Task: estimate the sX-LDA result for monoclinic Ga3AlPSb3 in Cm.
Answer: calculated Eg (direct) 0.547 eV